{"formula": "C4F9KO3S", "sg": "P-1, #2", "xc": "r2SCAN+rVV10", "a-axis hole mass m_h,a [m_0]": 7.1, "effective hole mass along a direction 3 degrees from the crystallographic b axis [m_0]": 45}
{"formula": "CdK2Se4Zr", "sg": "P2/m, #10", "xc": "r2SCAN+rVV10", "average Bader volume per K atom [Å^3]": 21.0, "average Bader volume per Cd atom [Å^3]": 18.1, "average Bader volume per Zr atom [Å^3]": 13.8, "average Bader volume per Se atom [Å^3]": 35.0}
{"formula": "Sc4NiSi8", "sg": "Pmm2", "xc": "r2SCAN", "interband part of Im ε(ω) at a photon energy of 3 eV": 18, "interband part of Im ε(ω) at a photon energy of 5 eV": 11}
{"formula": "Au6GaMg5", "sg": "Immm, #71", "xc": "r2SCAN", "C11 [GPa]": 150, "C12 [GPa]": 87.8, "C13 [GPa]": 47.7, "C22 [GPa]": 111, "C23 [GPa]": 89.1, "C33 [GPa]": 150}